DFT results

[optB88-vdW] Sn (Cmcm): theoretical band gap = 0.00 eV [observed: Sn (α): band gap 0.0 eV (0 K, direct)]
[r²SCAN] PdTiZr (Cmcm, #63): theoretical band gap = 0.00 eV
[PBEsol] ordered Cd0.5Hg0.5S (R3m, #160) (remark: doubtful: the gap is so narrow that the bands may be crossed or inverted): theoretical band gap = 0.05 eV
[HSE12] IrTlCs2Cl6 (Fm-3m, #225): theoretical band gap = 3.68 eV
[RS-DDH] CdAuCsSe2 (Cmme, #67), +0.75% (001) biaxial strain: theoretical band gap = 3.14 eV
[HSE06] Y2AuPd (Fm-3m), on the lattice of Y2RhPd: theoretical band gap = 0.00 eV
[HSE06] Zn2Be2TeSe3 (Pm, #6), under biaxial strain of +2% in the (100) plane, other dimensions fixed: theoretical band gap = 2.25 eV
[HSE06] Cd2Ba4Sb3P (Cm, #8): theoretical band gap = 0.97 eV
[rSCAN] CrB-type TaB, uniaxial strain ε = -0.75% along [001]: theoretical band gap = 0.00 eV [observed: unstrained TaB (Cmcm): band gap 0 eV (a metal, no gap)]
[HSE06] In2CuPSe2 (I-4m2, #119), at a pressure of 2 GPa: theoretical band gap = 0.94 eV
[HSE06] SiC (P-6m2, #187): theoretical band gap = 0.00 eV [observed: SiC (6H, P63mc): band gap 3.02 eV (indirect)]
[LDA] CsKS (F-43m): theoretical band gap = 1.74 eV
[HSE06] MgZn4Al2 (C2/m): theoretical band gap = 0.00 eV
[LDA] PbSn2C (I-42d, #122): theoretical band gap = 0.00 eV
[MS-PBEl] LiYSn2 (I4/mmm): theoretical band gap = 0.00 eV
[sX-LDA] InLiSi2O6 (C222, #21): theoretical band gap = 4.96 eV
[HSE06] BiSnCdSb (Cm, #8): theoretical band gap = 0.00 eV
[HSEsol] Al4NiPdY2 (Amm2, #38): theoretical band gap = 0.00 eV
[PBEsol] W2GaC (R3m), -1.2% biaxial strain in the (0001) plane: theoretical band gap = 0.00 eV
[PBEsol+DMFT] AlZnAgTi (Pmmm, #47): theoretical band gap = 0.00 eV
[TPSSh] AuBa2N (R3m, #160): theoretical band gap = 1.29 eV
[HISS] Pd3Hf (Pm-3m, #221): theoretical band gap = 0.00 eV
[BLYP] FeZr3O (Pm-3m, #221), same cell size and shape as Zr3TiO: theoretical band gap = 0.00 eV
[HSE06] ZnBeS2 (Cm, #8): theoretical band gap = 4.10 eV
[LDA (VWN)] Ti3Zn2Ga (P4/mmm): theoretical band gap = 0.00 eV
[r2SCANh] Cd2HfO4 (C2/m): theoretical band gap = 3.10 eV
[r2SCAN+SOC] CuRuTa (I4mm, #107): theoretical band gap = 0.00 eV
[LDA] NbCrN (P4/nmm), -2% uniaxial strain along [001]: theoretical band gap = 0.00 eV
[HISS] Sn4SSe2Te (P2/m): theoretical band gap = 0.00 eV
[AM05] TeSeO4 (C2221, #20): theoretical band gap = 2.90 eV
[M06-SX] LuBiO4 (C2/c), on the lattice of ScBiO4: theoretical band gap = 2.91 eV
[r2SCAN0] GaAlSrB2O7 (R3, #146), -1.5% (0001) biaxial strain: theoretical band gap = 7.24 eV